carbon (Fd-3m, #227), beryllium-oxygen pair (Be_C–O_C), net spin 0 μB at charge 0 and 1 μB at charge -1 / HSE06 hybrid DFT / acceptor level (0/−) above Ev: 2.26 eV / acceptor level (0/−) below Ec: 3.03 eV
c-boron nitride, lead dopant on a boron site (Pb_B) / HSE06 hybrid DFT (remark: spin-orbit coupling matters here, and is left out; the host's gap may be too narrow; not converged with the cell's size; this method missed its lab check) / donor level (+/0) above Ev: 4.91 eV / donor level (+/0) below Ec: 0.88 eV